DFT results

Sn5GeC4 [#44] by DFT (PBEsol) → formation energy per atom 0.77 eV/atom
BTe [#164] by MACE-MPA-0+D3(BJ) (machine-learned potential) (remark: doubtful: it relaxed to a cell whose proportions differ from the given one's by over 8%) → cell volume per atom 19.1 Å3/atom